Relaxed structures from a DFT study of the reaction O-Mn(EtCp)* + H2S → O-Mn(SH)* + EtCpH (co-reactant's ligand exchange; following O-H* + Mn(EtCp)2 → O-Mn(EtCp)* + EtCpH; the grafted Mn is bonded to one O and one OH of the surface) on α-cristobalite SiO2(101) with 4.9 single silanols per nm²

They can include metastable forms and reference structures, such as a clean host or a free molecule. Learned potentials proposed many of the starting structures, and made any amorphous part.

A slab (C7H26MnO64SSi32, net moment 5 μB), relaxed in r2SCAN+rVV10 with the first 40 atoms held:
131
Lattice="12.8567 0 0 -2.0524 12.6918 0 0 0 27.5" pbc="T T F"
H 7.08 2.814 6
H 3.353 5.987 6
H -0.375 9.16 6
H 8.755 12.333 6
H 1.73 0.184 6.474
H 10.859 3.357 6.474
H 7.132 6.53 6.474
H 3.405 9.703 6.474
O 5.86 1.102 7.332
O 2.133 4.275 7.332
O 11.262 7.448 7.332
O 7.535 10.621 7.332
Si 6.589 2.542 7.355
Si 2.862 5.715 7.355
Si -0.866 8.888 7.355
Si 8.264 12.061 7.355
Si 2.254 0.294 7.843
O 9.266 0.518 7.774
Si 11.383 3.467 7.843
O 5.539 3.691 7.774
Si 7.656 6.64 7.843
O 1.812 6.864 7.774
Si 3.929 9.813 7.843
O 10.942 10.037 7.774
O 0 2.816 7.898
O 9.129 5.989 7.898
O 5.402 9.162 7.898
O 1.675 12.335 7.898
Si 5.232 0.017 8.345
O 2.383 1.84 8.29
Si 1.505 3.19 8.345
O 11.512 5.013 8.29
Si 10.634 6.363 8.345
O 7.785 8.186 8.29
Si 6.907 9.536 8.345
O 4.058 11.358 8.29
O 7.806 2.577 8.414
O 4.078 5.75 8.414
O 0.351 8.923 8.414
O 9.48 12.096 8.414
Si 9.104 1.718 8.851
O 10.406 2.675 8.865
Si 5.376 4.89 8.858
O 6.68 5.845 8.865
Si 1.652 8.071 8.862
O 2.96 9.017 8.861
Si 10.778 11.238 8.852
O -0.777 12.194 8.863
O 5.29 0.658 9.817
O 1.512 3.83 9.826
O 10.635 6.99 9.832
O 6.934 10.171 9.825
O 8.909 1.135 10.347
O 10.561 10.668 10.346
O 5.18 4.32 10.362
O 1.467 7.568 10.388
Si 4.567 0.386 11.227
O 0.009 2.198 11.24
O 5.487 8.488 11.242
O 1.748 11.661 11.173
Si 0.829 3.595 11.264
O 9.144 5.363 11.269
Si 9.953 6.769 11.272
Si 6.252 9.916 11.256
O 3.544 1.609 11.496
O -0.158 4.826 11.604
O 8.954 7.995 11.604
O 5.217 11.12 11.566
Si 9.364 1.355 11.885
Si 5.611 4.505 11.915
Si 1.9 7.797 11.938
Si 11.055 10.89 11.874
O -0.334 10.284 12.092
O 10.83 0.753 12.163
O 9.464 2.923 12.249
O 7.091 3.926 12.19
O 3.37 7.183 12.203
O -1.694 12.462 12.236
O 5.686 6.066 12.318
O 5.722 0.425 12.375
Si 12.379 1.139 12.377
O 1.993 3.571 12.39
Si 8.644 4.305 12.399
O 11.108 6.78 12.405
Si 4.933 7.489 12.404
O 2.001 9.339 12.396
O 7.398 9.972 12.396
Si 1.187 10.756 12.428
Si 3.298 2.663 12.698
Si 8.731 9.123 12.748
Si 4.99 12.248 12.699
O 8.301 0.563 12.823
O 4.573 3.661 12.84
Si -0.407 5.945 12.751
O 0.843 6.96 12.84
O 9.999 10.118 12.833
O -0.238 1.81 13.844
O 5.228 8.204 13.844
O 1.383 11.606 13.759
O 8.892 4.95 13.873
H 3.093 0.836 13.956
O 2.983 1.807 14.048
O 4.694 11.484 14.13
H 0.666 1.742 14.183
H 9.808 4.937 14.183
O -0.748 5.221 14.171
H 6.143 8.147 14.156
O 8.367 8.42 14.173
H 5.024 10.577 14.21
H -0.334 4.372 14.355
H 8.851 7.63 14.429
H 5.748 1.933 14.678
H -0.45 9.879 14.869
H 1.341 8.069 15.036
H -1.108 8.252 15.079
Mn 2.621 11.496 15.299
C -0.513 9.034 15.557
S 5.38 1.364 15.841
C 0.873 8.51 15.919
H 3.79 8.732 15.905
H 6.642 1.016 16.149
H -1.057 9.367 16.443
C 3.218 9.493 16.417
C 1.8 9.534 16.5
H 0.764 7.685 16.634
C 3.746 10.585 17.159
C 1.456 10.676 17.263
H 4.793 10.806 17.309
H 0.454 11 17.504
C 2.654 11.318 17.68
H 2.714 12.2 18.302

A slab (C7H24MnO64Si32, net moment 3 μB), relaxed in r2SCAN+rVV10 with the first 40 atoms held:
128
Lattice="12.8567 0 0 -2.0524 12.6918 0 0 0 27.5" pbc="T T F"
H 7.08 2.814 6
H 3.353 5.987 6
H -0.375 9.16 6
H 8.755 12.333 6
H 1.73 0.184 6.474
H 10.859 3.357 6.474
H 7.132 6.53 6.474
H 3.405 9.703 6.474
O 5.86 1.102 7.332
O 2.133 4.275 7.332
O 11.262 7.448 7.332
O 7.535 10.621 7.332
Si 6.589 2.542 7.355
Si 2.862 5.715 7.355
Si -0.866 8.888 7.355
Si 8.264 12.061 7.355
Si 2.254 0.294 7.843
O 9.266 0.518 7.774
Si 11.383 3.467 7.843
O 5.539 3.691 7.774
Si 7.656 6.64 7.843
O 1.812 6.864 7.774
Si 3.929 9.813 7.843
O 10.942 10.037 7.774
O 0 2.816 7.898
O 9.129 5.989 7.898
O 5.402 9.162 7.898
O 1.675 12.335 7.898
Si 5.232 0.017 8.345
O 2.383 1.84 8.29
Si 1.505 3.19 8.345
O 11.512 5.013 8.29
Si 10.634 6.363 8.345
O 7.785 8.186 8.29
Si 6.907 9.536 8.345
O 4.058 11.358 8.29
O 7.806 2.577 8.414
O 4.078 5.75 8.414
O 0.351 8.923 8.414
O 9.48 12.096 8.414
Si 9.104 1.718 8.856
O 10.407 2.674 8.865
Si 5.377 4.892 8.857
O 6.681 5.847 8.864
Si 1.651 8.067 8.856
O 2.956 9.018 8.862
Si 10.779 11.238 8.853
O -0.777 12.195 8.863
O 5.263 0.682 9.81
O 1.517 3.821 9.831
O 10.645 6.995 9.829
O 6.937 10.178 9.822
O 10.572 10.66 10.346
O 8.912 1.146 10.36
O 5.182 4.339 10.364
O 1.464 7.512 10.363
O 1.721 11.689 11.142
Si 4.542 0.414 11.224
O 5.481 8.498 11.228
O 0.016 2.194 11.254
Si 0.836 3.592 11.272
O 9.181 5.34 11.257
Si 9.968 6.758 11.269
Si 6.258 9.918 11.252
O 3.538 1.632 11.552
O -0.154 4.826 11.6
O 8.951 7.97 11.598
O 5.219 11.117 11.57
Si 9.363 1.35 11.904
Si 5.623 4.533 11.912
Si 1.912 7.762 11.903
Si 11.061 10.878 11.877
O -0.324 10.281 12.108
O 10.832 0.755 12.181
O 7.101 3.943 12.169
O 3.382 7.15 12.178
O -1.701 12.448 12.24
O 9.454 2.912 12.292
O 5.725 6.095 12.318
O 2.029 9.32 12.277
O 5.716 0.441 12.351
Si 12.386 1.134 12.389
O 1.987 3.585 12.41
Si 8.65 4.309 12.398
O 11.123 6.785 12.402
Si 4.934 7.498 12.391
O 7.406 9.962 12.391
Si 1.217 10.728 12.377
Si 3.31 2.71 12.742
Si -0.394 5.945 12.748
Si 8.734 9.1 12.742
Si 4.968 12.261 12.677
O 8.302 0.534 12.833
O 4.572 3.723 12.837
O 0.858 6.961 12.84
O 10.006 10.091 12.829
O 1.494 11.526 13.723
O 5.198 8.24 13.828
O -0.217 1.796 13.857
O 8.892 4.996 13.858
O 2.987 1.931 14.131
H 4.953 10.552 14.145
O 4.592 11.453 14.089
H 3.316 1.02 14.216
H 0.697 1.748 14.173
H 9.799 4.953 14.189
O -0.73 5.221 14.17
H 6.108 8.175 14.154
O 8.374 8.383 14.162
H -0.324 4.365 14.342
H 8.763 7.519 14.336
H -0.168 9.386 14.645
Mn 2.759 11.284 15.097
H -0.749 7.86 15.317
H 1.716 7.892 15.461
C -0.241 8.795 15.559
C 1.133 8.508 16.152
H -0.873 9.342 16.261
C 1.929 9.726 16.512
H 3.998 8.963 16.555
H 0.392 11.355 16.607
C 3.313 9.786 16.702
C 1.424 11.06 16.728
C 3.67 11.134 17.041
H 1.008 7.905 17.059
C 2.49 11.927 17.118
H 4.676 11.488 17.214
H 4.462 0.258 17.446

A slab (C7H24MnO64Si32, net moment 5 μB), relaxed in r2SCAN+rVV10 with the first 40 atoms held:
128
Lattice="12.8567 0 0 -2.0524 12.6918 0 0 0 27.5" pbc="T T F"
H 7.08 2.814 6
H 3.353 5.987 6
H -0.375 9.16 6
H 8.755 12.333 6
H 1.73 0.184 6.474
H 10.859 3.357 6.474
H 7.132 6.53 6.474
H 3.405 9.703 6.474
O 5.86 1.102 7.332
O 2.133 4.275 7.332
O 11.262 7.448 7.332
O 7.535 10.621 7.332
Si 6.589 2.542 7.355
Si 2.862 5.715 7.355
Si -0.866 8.888 7.355
Si 8.264 12.061 7.355
Si 2.254 0.294 7.843
O 9.266 0.518 7.774
Si 11.383 3.467 7.843
O 5.539 3.691 7.774
Si 7.656 6.64 7.843
O 1.812 6.864 7.774
Si 3.929 9.813 7.843
O 10.942 10.037 7.774
O 0 2.816 7.898
O 9.129 5.989 7.898
O 5.402 9.162 7.898
O 1.675 12.335 7.898
Si 5.232 0.017 8.345
O 2.383 1.84 8.29
Si 1.505 3.19 8.345
O 11.512 5.013 8.29
Si 10.634 6.363 8.345
O 7.785 8.186 8.29
Si 6.907 9.536 8.345
O 4.058 11.358 8.29
O 7.806 2.577 8.414
O 4.078 5.75 8.414
O 0.351 8.923 8.414
O 9.48 12.096 8.414
Si 9.106 1.72 8.85
O 10.407 2.676 8.864
Si 5.376 4.889 8.855
O 6.678 5.847 8.865
Si 1.652 8.069 8.86
O 2.958 9.018 8.862
Si 10.777 11.238 8.852
O -0.776 12.192 8.864
O 5.284 0.662 9.817
O 1.525 3.826 9.828
O 10.649 6.999 9.827
O 6.912 10.165 9.833
O 8.922 1.144 10.349
O 5.179 4.298 10.347
O 10.547 10.669 10.344
O 1.471 7.541 10.378
Si 4.562 0.387 11.227
O 0.043 2.176 11.238
O 9.155 5.359 11.238
O 1.745 11.658 11.154
Si 0.853 3.581 11.269
Si 9.966 6.762 11.264
O 5.472 8.509 11.283
Si 6.252 9.927 11.28
O 3.538 1.6 11.522
O -0.148 4.803 11.604
O 8.963 7.983 11.598
O 5.237 11.14 11.623
Si 9.391 1.374 11.881
Si 5.628 4.493 11.892
Si 1.911 7.76 11.926
Si 11.055 10.874 11.87
O 7.111 3.91 12.149
O -0.334 10.255 12.056
O 10.851 0.757 12.161
O 9.501 2.941 12.247
O 3.378 7.144 12.199
O -1.684 12.44 12.249
O 5.72 6.059 12.262
O 5.709 0.421 12.378
Si 12.404 1.129 12.379
O 2.006 3.564 12.404
Si 8.653 4.31 12.374
O 11.118 6.761 12.4
Si 4.939 7.462 12.412
O 2.013 9.312 12.358
O 7.417 9.969 12.405
Si 1.188 10.72 12.38
Si 3.321 2.669 12.722
Si -0.398 5.923 12.748
Si 8.741 9.103 12.749
Si 5.001 12.302 12.719
O 8.322 0.598 12.823
O 4.587 3.676 12.827
O 0.85 6.942 12.84
O 10.012 10.096 12.839
O 1.392 11.529 13.738
O -0.212 1.805 13.843
O 8.886 4.986 13.84
O 5.218 8.098 13.884
H 3.17 0.879 14.035
O 3.015 1.84 14.09
H 0.695 1.75 14.176
H 9.791 4.939 14.176
O -0.732 5.194 14.168
H 6.142 8.092 14.171
O 8.387 8.382 14.168
O 4.687 11.622 14.193
H -0.354 4.321 14.319
H 8.795 7.529 14.351
H 5.35 11.019 14.547
H -0.3 9.27 14.734
Mn 2.622 11.097 15.164
H 1.493 7.59 15.332
H -0.98 7.732 15.281
C -0.393 8.599 15.591
C 0.974 8.16 16.107
H 3.888 8.502 16.078
H -0.962 9.122 16.361
C 3.28 9.294 16.492
C 1.858 9.283 16.562
H 0.832 7.463 16.942
C 3.753 10.503 17.068
C 1.458 10.499 17.168
H 4.786 10.792 17.201
H 0.441 10.814 17.347
C 2.62 11.262 17.469
H 2.64 12.225 17.958

A slab (H16MnO64SSi32, net moment 5 μB), relaxed in r2SCAN+rVV10 with the first 40 atoms held:
114
Lattice="12.8567 0 0 -2.0524 12.6918 0 0 0 27.5" pbc="T T F"
H 7.08 2.814 6
H 3.353 5.987 6
H -0.375 9.16 6
H 8.755 12.333 6
H 1.73 0.184 6.474
H 10.859 3.357 6.474
H 7.132 6.53 6.474
H 3.405 9.703 6.474
O 5.86 1.102 7.332
O 2.133 4.275 7.332
O 11.262 7.448 7.332
O 7.535 10.621 7.332
Si 6.589 2.542 7.355
Si 2.862 5.715 7.355
Si -0.866 8.888 7.355
Si 8.264 12.061 7.355
Si 2.254 0.294 7.843
O 9.266 0.518 7.774
Si 11.383 3.467 7.843
O 5.539 3.691 7.774
Si 7.656 6.64 7.843
O 1.812 6.864 7.774
Si 3.929 9.813 7.843
O 10.942 10.037 7.774
O 0 2.816 7.898
O 9.129 5.989 7.898
O 5.402 9.162 7.898
O 1.675 12.335 7.898
Si 5.232 0.017 8.345
O 2.383 1.84 8.29
Si 1.505 3.19 8.345
O 11.512 5.013 8.29
Si 10.634 6.363 8.345
O 7.785 8.186 8.29
Si 6.907 9.536 8.345
O 4.058 11.358 8.29
O 7.806 2.577 8.414
O 4.078 5.75 8.414
O 0.351 8.923 8.414
O 9.48 12.096 8.414
Si 9.105 1.72 8.849
O 10.409 2.672 8.866
Si 5.379 4.894 8.854
O 6.682 5.847 8.864
Si 1.65 8.068 8.858
O 2.956 9.018 8.861
Si 10.777 11.235 8.853
O -0.779 12.196 8.864
O 5.278 0.642 9.832
O 1.507 3.796 9.844
O 10.655 7.007 9.822
O 6.934 10.187 9.817
O 8.897 1.146 10.345
O 10.563 10.649 10.341
O 5.193 4.339 10.362
O 1.457 7.517 10.363
Si 4.549 0.389 11.244
O 9.232 5.319 11.233
O 5.48 8.503 11.21
Si 6.255 9.924 11.249
O 1.69 11.691 11.203
O 0.04 2.186 11.334
Si 0.852 3.588 11.3
Si 9.984 6.754 11.261
O 3.583 1.65 11.548
O -0.13 4.82 11.636
O 8.943 7.942 11.596
O 5.22 11.125 11.575
Si 9.363 1.341 11.88
Si 5.676 4.55 11.896
Si 1.928 7.763 11.899
Si 11.056 10.831 11.874
O 10.821 0.69 12.122
O 7.149 3.946 12.131
O 3.396 7.129 12.132
O -0.335 10.221 12.089
O 9.506 2.898 12.277
O 5.763 6.11 12.298
O 2.046 9.317 12.288
O -1.709 12.403 12.254
O 5.685 0.382 12.426
Si 12.364 1.079 12.383
O 2.021 3.574 12.424
Si 8.7 4.296 12.381
O 11.14 6.793 12.39
Si 4.94 7.498 12.372
O 7.408 9.95 12.381
Si 1.187 10.697 12.423
Si 3.377 2.746 12.721
Si 8.72 9.071 12.741
Si 5.001 12.234 12.727
O 8.293 0.566 12.816
O 4.635 3.739 12.836
Si -0.38 5.965 12.761
O 0.884 6.961 12.846
O 9.997 10.056 12.827
O 8.932 4.99 13.835
O 5.156 8.238 13.811
O 1.383 11.433 13.806
O -0.229 1.74 13.862
O 3.199 1.944 14.147
H 9.83 4.941 14.19
O -0.741 5.278 14.193
H 6.052 8.201 14.174
O 8.352 8.358 14.157
H 4.762 10.539 14.191
O 4.701 11.505 14.156
H 2.282 1.696 14.325
H 8.73 7.49 14.336
H -0.163 4.583 14.518
H 12.228 1.291 14.611
Mn 2.541 12.656 14.725
S 5.761 1.06 16.352
H 4.869 2.052 16.503

A slab (H16MnO64SSi32, net moment 5 μB), relaxed in r2SCAN+rVV10 with the first 40 atoms held:
114
Lattice="12.8567 0 0 -2.0524 12.6918 0 0 0 27.5" pbc="T T F"
H 7.08 2.814 6
H 3.353 5.987 6
H -0.375 9.16 6
H 8.755 12.333 6
H 1.73 0.184 6.474
H 10.859 3.357 6.474
H 7.132 6.53 6.474
H 3.405 9.703 6.474
O 5.86 1.102 7.332
O 2.133 4.275 7.332
O 11.262 7.448 7.332
O 7.535 10.621 7.332
Si 6.589 2.542 7.355
Si 2.862 5.715 7.355
Si -0.866 8.888 7.355
Si 8.264 12.061 7.355
Si 2.254 0.294 7.843
O 9.266 0.518 7.774
Si 11.383 3.467 7.843
O 5.539 3.691 7.774
Si 7.656 6.64 7.843
O 1.812 6.864 7.774
Si 3.929 9.813 7.843
O 10.942 10.037 7.774
O 0 2.816 7.898
O 9.129 5.989 7.898
O 5.402 9.162 7.898
O 1.675 12.335 7.898
Si 5.232 0.017 8.345
O 2.383 1.84 8.29
Si 1.505 3.19 8.345
O 11.512 5.013 8.29
Si 10.634 6.363 8.345
O 7.785 8.186 8.29
Si 6.907 9.536 8.345
O 4.058 11.358 8.29
O 7.806 2.577 8.414
O 4.078 5.75 8.414
O 0.351 8.923 8.414
O 9.48 12.096 8.414
Si 9.105 1.719 8.849
O 10.409 2.672 8.866
Si 5.379 4.894 8.854
O 6.682 5.848 8.863
Si 1.65 8.068 8.857
O 2.956 9.018 8.861
Si 10.777 11.235 8.853
O -0.779 12.196 8.864
O 5.281 0.641 9.832
O 1.506 3.795 9.845
O 10.656 7.008 9.822
O 6.931 10.188 9.818
O 8.898 1.146 10.346
O 10.561 10.648 10.34
O 5.195 4.34 10.362
O 1.457 7.512 10.36
Si 4.549 0.393 11.243
O 9.232 5.32 11.232
O 5.478 8.507 11.214
O 1.69 11.695 11.206
O 0.037 2.187 11.337
Si 0.851 3.589 11.302
Si 9.984 6.755 11.26
Si 6.254 9.927 11.251
O 3.586 1.657 11.542
O -0.13 4.822 11.637
O 8.943 7.943 11.595
O 5.22 11.128 11.581
Si 9.363 1.343 11.882
Si 5.678 4.552 11.895
Si 1.93 7.76 11.895
Si 11.057 10.83 11.873
O 10.82 0.691 12.125
O 7.151 3.947 12.133
O 3.397 7.124 12.13
O -0.333 10.22 12.082
O 9.507 2.901 12.276
O 5.766 6.113 12.296
O 2.05 9.316 12.275
O -1.709 12.402 12.253
O 5.683 0.387 12.428
Si 12.365 1.077 12.386
O 2.02 3.575 12.426
Si 8.701 4.298 12.381
O 11.14 6.793 12.39
Si 4.94 7.498 12.372
O 7.41 9.952 12.381
Si 1.19 10.694 12.421
Si 3.378 2.749 12.717
Si 8.72 9.071 12.74
Si 4.999 12.239 12.731
O 8.291 0.572 12.818
O 4.635 3.742 12.834
Si -0.379 5.968 12.761
O 0.885 6.963 12.845
O 9.999 10.055 12.827
O 8.935 4.993 13.834
O 5.151 8.236 13.813
O 1.39 11.415 13.809
O -0.226 1.735 13.865
O 3.205 1.939 14.137
H 9.833 4.946 14.188
O -0.741 5.286 14.196
H 6.046 8.198 14.178
O 8.352 8.358 14.156
H 4.745 10.547 14.187
O 4.705 11.514 14.164
H 8.726 7.488 14.334
H 2.286 1.742 14.358
H -0.148 4.613 14.541
H 12.25 1.272 14.615
Mn 2.505 12.673 14.734
S 5.521 1.211 16.397
H 6.429 0.281 16.741

A slab (H16MnO64SSi32, net moment 5 μB), relaxed in r2SCAN+rVV10 with the first 40 atoms held:
114
Lattice="12.8567 0 0 -2.0524 12.6918 0 0 0 27.5" pbc="T T F"
H 7.08 2.814 6
H 3.353 5.987 6
H -0.375 9.16 6
H 8.755 12.333 6
H 1.73 0.184 6.474
H 10.859 3.357 6.474
H 7.132 6.53 6.474
H 3.405 9.703 6.474
O 5.86 1.102 7.332
O 2.133 4.275 7.332
O 11.262 7.448 7.332
O 7.535 10.621 7.332
Si 6.589 2.542 7.355
Si 2.862 5.715 7.355
Si -0.866 8.888 7.355
Si 8.264 12.061 7.355
Si 2.254 0.294 7.843
O 9.266 0.518 7.774
Si 11.383 3.467 7.843
O 5.539 3.691 7.774
Si 7.656 6.64 7.843
O 1.812 6.864 7.774
Si 3.929 9.813 7.843
O 10.942 10.037 7.774
O 0 2.816 7.898
O 9.129 5.989 7.898
O 5.402 9.162 7.898
O 1.675 12.335 7.898
Si 5.232 0.017 8.345
O 2.383 1.84 8.29
Si 1.505 3.19 8.345
O 11.512 5.013 8.29
Si 10.634 6.363 8.345
O 7.785 8.186 8.29
Si 6.907 9.536 8.345
O 4.058 11.358 8.29
O 7.806 2.577 8.414
O 4.078 5.75 8.414
O 0.351 8.923 8.414
O 9.48 12.096 8.414
Si 9.103 1.72 8.846
Si 5.381 4.896 8.848
O 10.409 2.67 8.866
O 6.681 5.851 8.862
Si 1.649 8.064 8.857
O 2.953 9.018 8.862
Si 10.777 11.237 8.856
O -0.777 12.193 8.864
O 5.266 0.638 9.836
O 1.532 3.783 9.849
O 10.662 7.008 9.821
O 6.924 10.192 9.819
O 8.868 1.145 10.336
O 1.461 7.479 10.349
O 5.213 4.331 10.351
O 10.559 10.674 10.354
O 9.246 5.308 11.225
O 5.464 8.515 11.206
O 1.709 11.68 11.234
Si 4.547 0.39 11.256
O 0.053 2.153 11.3
Si 0.879 3.548 11.305
Si 10.004 6.74 11.264
Si 6.259 9.921 11.256
O 3.576 1.638 11.581
O -0.117 4.775 11.63
O 8.961 7.924 11.607
O 5.229 11.118 11.62
Si 9.38 1.335 11.857
Si 5.701 4.564 11.877
Si 1.935 7.712 11.885
Si 11.059 10.833 11.889
O 10.832 0.665 12.036
O 7.164 3.938 12.134
O 3.41 7.091 12.121
O -0.332 10.21 12.072
O 2.049 9.271 12.246
O 9.528 2.889 12.259
O 5.811 6.127 12.259
O -1.708 12.393 12.322
O 5.698 0.405 12.427
Si 12.36 1.074 12.374
O 2.03 3.533 12.448
Si 8.719 4.284 12.372
O 11.165 6.764 12.387
Si 4.948 7.489 12.36
O 7.418 9.93 12.381
Si 1.198 10.648 12.416
Si 8.731 9.055 12.747
Si 5.011 12.263 12.729
O 8.315 0.576 12.819
Si 3.411 2.746 12.751
O 4.636 3.795 12.816
Si -0.366 5.914 12.757
O 0.899 6.913 12.841
O 10.007 10.04 12.835
O 12.507 1.8 13.827
O 8.957 4.969 13.83
O 5.165 8.208 13.809
O 1.409 11.308 13.833
O 3.356 1.932 14.162
H 9.864 4.936 14.167
O -0.727 5.204 14.179
H 6.064 8.161 14.165
O 8.358 8.345 14.163
O 4.663 11.61 14.196
H 8.735 7.477 14.343
H 4.822 10.666 14.328
H -0.295 4.366 14.375
H 12.637 1.239 14.594
Mn 2.523 12.53 14.757
H 3.856 2.254 14.941
S 5.19 1.156 16.569
H 4.026 0.999 17.226

A slab (H16MnO64SSi32, net moment 5 μB), relaxed in r2SCAN+rVV10 with the first 40 atoms held:
114
Lattice="12.8567 0 0 -2.0524 12.6918 0 0 0 27.5" pbc="T T F"
H 7.08 2.814 6
H 3.353 5.987 6
H -0.375 9.16 6
H 8.755 12.333 6
H 1.73 0.184 6.474
H 10.859 3.357 6.474
H 7.132 6.53 6.474
H 3.405 9.703 6.474
O 5.86 1.102 7.332
O 2.133 4.275 7.332
O 11.262 7.448 7.332
O 7.535 10.621 7.332
Si 6.589 2.542 7.355
Si 2.862 5.715 7.355
Si -0.866 8.888 7.355
Si 8.264 12.061 7.355
Si 2.254 0.294 7.843
O 9.266 0.518 7.774
Si 11.383 3.467 7.843
O 5.539 3.691 7.774
Si 7.656 6.64 7.843
O 1.812 6.864 7.774
Si 3.929 9.813 7.843
O 10.942 10.037 7.774
O 0 2.816 7.898
O 9.129 5.989 7.898
O 5.402 9.162 7.898
O 1.675 12.335 7.898
Si 5.232 0.017 8.345
O 2.383 1.84 8.29
Si 1.505 3.19 8.345
O 11.512 5.013 8.29
Si 10.634 6.363 8.345
O 7.785 8.186 8.29
Si 6.907 9.536 8.345
O 4.058 11.358 8.29
O 7.806 2.577 8.414
O 4.078 5.75 8.414
O 0.351 8.923 8.414
O 9.48 12.096 8.414
Si 9.103 1.72 8.846
Si 5.381 4.896 8.849
O 10.408 2.671 8.866
O 6.681 5.851 8.863
Si 1.649 8.065 8.857
O 2.953 9.019 8.862
Si 10.778 11.237 8.856
O -0.776 12.193 8.864
O 5.265 0.639 9.836
O 1.529 3.786 9.848
O 10.659 7.008 9.822
O 6.925 10.192 9.819
O 8.874 1.143 10.337
O 5.213 4.332 10.352
O 1.461 7.481 10.351
O 10.56 10.673 10.353
O 9.236 5.318 11.23
O 5.464 8.516 11.208
O 1.708 11.682 11.234
Si 4.545 0.392 11.255
O 0.043 2.157 11.291
Si 0.871 3.551 11.301
Si 10 6.747 11.265
Si 6.259 9.922 11.255
O 3.574 1.639 11.581
O -0.123 4.78 11.628
O 8.962 7.935 11.607
O 5.23 11.122 11.614
Si 9.382 1.339 11.859
Si 5.696 4.563 11.879
Si 1.934 7.715 11.886
Si 11.061 10.837 11.887
O 10.835 0.675 12.049
O 7.16 3.938 12.141
O 3.409 7.093 12.124
O -0.332 10.21 12.074
O 2.05 9.274 12.249
O 9.526 2.895 12.255
O 5.807 6.127 12.261
O -1.698 12.399 12.31
O 5.697 0.404 12.426
Si 12.366 1.077 12.375
O 2.022 3.535 12.444
Si 8.715 4.288 12.375
O 11.161 6.769 12.388
Si 4.948 7.491 12.362
O 7.416 9.937 12.382
Si 1.197 10.65 12.416
Si 8.731 9.065 12.748
Si 5.012 12.265 12.725
O 8.313 0.581 12.819
Si 3.402 2.748 12.75
O 4.63 3.794 12.817
Si -0.369 5.918 12.757
O 0.896 6.916 12.841
O 10.006 10.05 12.836
O 12.522 1.784 13.836
O 8.955 4.964 13.837
O 5.166 8.212 13.81
O 1.408 11.315 13.832
O 3.33 1.937 14.162
H 9.864 4.935 14.168
O -0.735 5.21 14.178
H 6.064 8.163 14.167
O 8.357 8.356 14.165
O 4.668 11.606 14.191
H 4.821 10.659 14.315
H -0.29 4.382 14.389
H 8.753 7.501 14.36
H 0.037 1.254 14.545
Mn 2.534 12.536 14.743
H 3.842 2.245 14.94
H 6.391 1.396 16.138
S 5.133 1.179 16.563
